At the HISS level, an O vacancy in the interfacial region of orthorhombic Hf₀.₅Zr₀.₅O₂(100) on amorphous SiO₂ (0.3 Å into the orthorhombic Hf0.5Zr0.5O2 from interface 1, at a site bonded to 1 Hf + 1 Si + 1 Zr) (remark: one site in one model; the same calculation in HSE06 missed its lab check) shows a (+2/0) charge transition level above the VBM of orthorhombic Hf₀.₅Zr₀.₅O₂ of 4.54 eV, a (0/-1) charge transition level above the VBM of orthorhombic Hf₀.₅Zr₀.₅O₂ of 5.72 eV and a (-1/-2) charge transition level above the VBM of orthorhombic Hf₀.₅Zr₀.₅O₂ of 5.80 eV.